crystal; symmetry; system; method; remark; net spin moment of the cell [μB]; largest spin moment on one atom [μB]
defect chalcopyrite zinc indium selenide; -; Hf_In center (site 1 of 2), 10% Hf-doped, under -1% (001) epitaxial strain; HSE; doubtful; 0.999; 0.021
Li2TaNbO6; R3, No. 146; neutral v_Ta center, supercell of 40 atoms; vdW-DF-C09; -; 5; 1.000
baddeleyite-type hafnium oxide; -; Cu_Hf center, doped with 12.5% copper; GGA-PBEsol; -; 1; 0.384
MgSnO2; Pm; In substituting for Mg (site 2 of 3), 1 in 6; PBEsol+D3(BJ); -; 0.914; 0.329
Hg3S2Se; C2, No. 5; Bi_S center, 1/8 substitution; PBE+D3; doubtful: the moment doesn't fit the electron count, so bands are partly filled on this k-mesh; 0.661; 0.269
WMoS3Se; Cm, No. 8; Sb_S center (site 5 of 6), doped with 8.33% antimony; PBE+D3(BJ); doubtful: the moment doesn't fit the electron count, so bands are partly filled on this k-mesh; 0.696; 0.109
SiGe5N8; Cc, No. 9; neutral v_Ge center (site 5 of 5), supercell of 28 atoms; r²SCAN; -; 4; 0.704
CdZnO2; P3m1; neutral Cd vacancy, 36-atom cell; PBEsol+D3(BJ); doubtful: the moment doesn't fit the electron count, so bands are partly filled on this k-mesh; 1.867; 0.255